First-principles data

compound; symmetry; functional; result
Sr2YScS4; P2/m; r2SCAN meta-GGA; "unscreened plasma energy of free electrons 4.08 eV; least unscreened plasma energy over polarisations 3.51 eV; lowest plasmon 2.12 eV; width of clear window above plasmon 1.60 eV; plasmonic quality −ε1/ε2 at 633 nm 0.42; sunlight absorbed by an opaque piece 54 %"
Y2Ru3Ga; P63/mmc; r2SCAN meta-GGA; "unscreened plasma energy of free electrons 3.50 eV; least unscreened plasma energy over polarisations 3.20 eV; lowest plasmon 14.68 eV; plasmonic quality −ε1/ε2 at 633 nm 0.05; sunlight absorbed by an opaque piece 37 %; daylight through a 10 nm film 19 %"
Sr; #166; r2SCAN meta-GGA; "unscreened plasma energy of free electrons 2.00 eV; least unscreened plasma energy over polarisations 1.89 eV; lowest plasmon 4.46 eV; width of clear window above plasmon 0.80 eV; plasmonic quality −ε1/ε2 at 633 nm 0.80; sunlight absorbed by an opaque piece 40 %"
ErTl; Pm-3m; r2SCAN meta-GGA; "unscreened plasma energy of free electrons 4.87 eV; lowest plasmon 11.26 eV; plasmonic quality −ε1/ε2 at 633 nm 0.20; sunlight absorbed by an opaque piece 36 %; daylight through a 10 nm film 18 %; mean interband ε2 from 800 to 2500 nm 36"
ScZrCu₃; #12; r2SCAN meta-GGA; "unscreened plasma energy of free electrons 2.34 eV; least unscreened plasma energy over polarisations 2.02 eV; lowest plasmon 14.10 eV; plasmonic quality −ε1/ε2 at 633 nm 0.24; sunlight absorbed by an opaque piece 42 %; daylight through a 10 nm film 30 %"
ErRu₂P₂; #139; r2SCAN meta-GGA; "unscreened plasma energy of free electrons 4.39 eV; least unscreened plasma energy over polarisations 3.81 eV; lowest plasmon 21.06 eV; sunlight absorbed by an opaque piece 49 %; daylight through a 10 nm film 32 %; width of hyperbolic range 0.00 eV"
CaIn₂Sn₂; #63; r2SCAN meta-GGA; "unscreened plasma energy of free electrons 5.71 eV; least unscreened plasma energy over polarisations 5.38 eV; lowest plasmon 12.22 eV; plasmonic quality −ε1/ε2 at 633 nm 1.3; sunlight absorbed by an opaque piece 18 %; daylight through a 10 nm film 17 %"
Cu6ZnAl5; Immm; r2SCAN meta-GGA; "unscreened plasma energy of free electrons 6.73 eV; least unscreened plasma energy over polarisations 6.53 eV; lowest plasmon 16.01 eV; plasmonic quality −ε1/ε2 at 633 nm 0.33; sunlight absorbed by an opaque piece 29 %; daylight through a 10 nm film 11 %"
delta-MoN; P63mc; r2SCAN meta-GGA; "unscreened plasma energy of free electrons 3.41 eV; least unscreened plasma energy over polarisations 3.33 eV; lowest plasmon 13.46 eV; plasmonic quality −ε1/ε2 at 633 nm 0.16; sunlight absorbed by an opaque piece 39 %; daylight through a 10 nm film 24 %"
Zr2Zn; Cmcm; r2SCAN meta-GGA; "unscreened plasma energy of free electrons 3.35 eV; least unscreened plasma energy over polarisations 2.88 eV; lowest plasmon 15.12 eV; plasmonic quality −ε1/ε2 at 633 nm 0.15; sunlight absorbed by an opaque piece 39 %; daylight through a 10 nm film 23 %"
Y₂Ir₅InSi₂; #127; r2SCAN meta-GGA; "unscreened plasma energy of free electrons 3.96 eV; least unscreened plasma energy over polarisations 1.86 eV; lowest plasmon 18.54 eV; sunlight absorbed by an opaque piece 43 %; daylight through a 10 nm film 29 %; width of hyperbolic range 0.00 eV"
ScNb₂Al₄; #139; r2SCAN meta-GGA; "unscreened plasma energy of free electrons 3.66 eV; least unscreened plasma energy over polarisations 3.59 eV; lowest plasmon 16.59 eV; sunlight absorbed by an opaque piece 46 %; daylight through a 10 nm film 24 %; width of hyperbolic range 0.00 eV"
MoPt2-type VPt₂; -; r2SCAN meta-GGA; "unscreened plasma energy of free electrons 4.29 eV; lowest plasmon 12.23 eV; sunlight absorbed by an opaque piece 36 %; daylight through a 10 nm film 10 %; mean interband ε2 from 800 to 2500 nm 40"
In5S7; C2/m; r2SCAN meta-GGA; "unscreened plasma energy of free electrons 2.21 eV; least unscreened plasma energy over polarisations 0.46 eV; lowest plasmon 1.22 eV; interband onset 0.56 eV; width of clear window above plasmon 0.87 eV; sunlight absorbed by an opaque piece 71 %"
Ca₂RhPt₃Ga₄; #115; r2SCAN meta-GGA; "unscreened plasma energy of free electrons 4.37 eV; least unscreened plasma energy over polarisations 3.80 eV; lowest plasmon 13.50 eV; plasmonic quality −ε1/ε2 at 633 nm 0.48; sunlight absorbed by an opaque piece 35 %; daylight through a 10 nm film 27 %"
LaY₃B₂₄; #65; r2SCAN meta-GGA; "unscreened plasma energy of free electrons 5.23 eV; least unscreened plasma energy over polarisations 4.90 eV; lowest plasmon 1.88 eV; width of clear window above plasmon 0.19 eV; sunlight absorbed by an opaque piece 44 %; daylight through a 10 nm film 78 %"
CaPdBN; P4/nmm; r2SCAN meta-GGA; "unscreened plasma energy of free electrons 1.61 eV; least unscreened plasma energy over polarisations 0.81 eV; sunlight absorbed by an opaque piece 61 %; daylight through a 10 nm film 52 %; width of hyperbolic range 0.52 eV; mean interband ε2 from 800 to 2500 nm 11"
Ca₇Al₁₃; #164; r2SCAN meta-GGA; "unscreened plasma energy of free electrons 3.58 eV; least unscreened plasma energy over polarisations 2.32 eV; lowest plasmon 12.94 eV; plasmonic quality −ε1/ε2 at 633 nm 0.08; sunlight absorbed by an opaque piece 37 %; daylight through a 10 nm film 21 %"
ScAg₆Si₂; #123; r2SCAN meta-GGA; "unscreened plasma energy of free electrons 5.08 eV; least unscreened plasma energy over polarisations 4.89 eV; lowest plasmon 10.58 eV; plasmonic quality −ε1/ε2 at 633 nm 0.41; sunlight absorbed by an opaque piece 34 %; daylight through a 10 nm film 32 %"
NdIr₄B₄; #86; r2SCAN meta-GGA; "unscreened plasma energy of free electrons 2.45 eV; least unscreened plasma energy over polarisations 1.68 eV; lowest plasmon 19.80 eV; sunlight absorbed by an opaque piece 50 %; daylight through a 10 nm film 23 %; width of hyperbolic range 0.00 eV"
LaAu₆Ga₄; #187; r2SCAN meta-GGA; "unscreened plasma energy of free electrons 5.02 eV; least unscreened plasma energy over polarisations 4.76 eV; lowest plasmon 11.90 eV; plasmonic quality −ε1/ε2 at 633 nm 0.56; sunlight absorbed by an opaque piece 33 %; daylight through a 10 nm film 25 %"
Co₂FeGe; #123; r2SCAN meta-GGA; "unscreened plasma energy of free electrons 5.61 eV; least unscreened plasma energy over polarisations 5.53 eV; lowest plasmon 18.28 eV; sunlight absorbed by an opaque piece 41 %; daylight through a 10 nm film 17 %; width of hyperbolic range 0.00 eV"
NbNiCuIn; #216; r2SCAN meta-GGA; "unscreened plasma energy of free electrons 4.11 eV; lowest plasmon 14.13 eV; sunlight absorbed by an opaque piece 49 %; daylight through a 10 nm film 21 %; mean interband ε2 from 800 to 2500 nm 21"
AcNiZn; #187; r2SCAN meta-GGA; "unscreened plasma energy of free electrons 4.81 eV; least unscreened plasma energy over polarisations 4.05 eV; lowest plasmon 11.71 eV; plasmonic quality −ε1/ε2 at 633 nm 0.55; sunlight absorbed by an opaque piece 32 %; daylight through a 10 nm film 23 %"
Sr₄Au₃Ge; #25; r2SCAN meta-GGA; "unscreened plasma energy of free electrons 3.04 eV; least unscreened plasma energy over polarisations 2.24 eV; lowest plasmon 10.90 eV; plasmonic quality −ε1/ε2 at 633 nm 0.23; sunlight absorbed by an opaque piece 48 %; daylight through a 10 nm film 48 %"
DyAu₃Al₇; #167; r2SCAN meta-GGA; "unscreened plasma energy of free electrons 3.62 eV; least unscreened plasma energy over polarisations 2.39 eV; lowest plasmon 15.62 eV; sunlight absorbed by an opaque piece 43 %; daylight through a 10 nm film 14 %; width of hyperbolic range 0.00 eV"
Ni₃CuGe; #63; r2SCAN meta-GGA; "unscreened plasma energy of free electrons 5.04 eV; least unscreened plasma energy over polarisations 4.51 eV; lowest plasmon 17.42 eV; plasmonic quality −ε1/ε2 at 633 nm 0.34; sunlight absorbed by an opaque piece 37 %; daylight through a 10 nm film 29 %"
Ni₉Zn₂Al; #123; r2SCAN meta-GGA; "unscreened plasma energy of free electrons 4.78 eV; least unscreened plasma energy over polarisations 4.46 eV; plasmonic quality −ε1/ε2 at 633 nm 0.54; sunlight absorbed by an opaque piece 32 %; daylight through a 10 nm film 22 %; width of hyperbolic range 0.00 eV"
YPtSn2; P4/nmm; r2SCAN meta-GGA; "unscreened plasma energy of free electrons 4.74 eV; least unscreened plasma energy over polarisations 1.03 eV; lowest plasmon 13.40 eV; sunlight absorbed by an opaque piece 43 %; daylight through a 10 nm film 25 %; width of hyperbolic range 0.57 eV"
La₂Pd₄AuAl₃; #115; r2SCAN meta-GGA; "unscreened plasma energy of free electrons 4.56 eV; least unscreened plasma energy over polarisations 3.17 eV; lowest plasmon 11.46 eV; plasmonic quality −ε1/ε2 at 633 nm 0.62; sunlight absorbed by an opaque piece 34 %; daylight through a 10 nm film 36 %"
Zn₂Ga₃; #12; r2SCAN meta-GGA; "unscreened plasma energy of free electrons 10.80 eV; least unscreened plasma energy over polarisations 9.83 eV; lowest plasmon 13.30 eV; plasmonic quality −ε1/ε2 at 633 nm 1.7; sunlight absorbed by an opaque piece 10 %; daylight through a 10 nm film 9 %"
Y₅Ru₄In; #123; r2SCAN meta-GGA; "unscreened plasma energy of free electrons 5.43 eV; least unscreened plasma energy over polarisations 4.54 eV; lowest plasmon 11.65 eV; plasmonic quality −ε1/ε2 at 633 nm 0.14; sunlight absorbed by an opaque piece 43 %; daylight through a 10 nm film 36 %"